Computed values

Calculations on CaCu6Sn2 [P4/mmm, tetragonal] with r2SCAN meta-GGA yield an electrons per atom (filled shells, Cu 3d) of 9.8, a band centre from the Fermi level (filled shells, Cu 3d) of -3.02 eV, an electrons per atom (filled shells, Sn 5s) of 1.5, a band centre from the Fermi level (filled shells, Sn 5s) of -7.84 eV, an electrons per atom (filled shells, Sn 5p) of 3.5 and a band centre from the Fermi level (filled shells, Sn 5p) of -2.96 eV.